Simulation summary

formula & space group & functional & remark & m_h* (harmonic average over directions) [m0] \\
\hline
In3Ga2AsP4 & R3m & r2SCAN & - & 0.187 \\
Ga2AlP2Bi & I-4m2 & mBJ & doubtful & 0.174 \\